DFT results

InY3O6 (Ia-3, #206)
functional: DFT (r2SCAN)
G: 60 GPa
tensile modulus: 159 GPa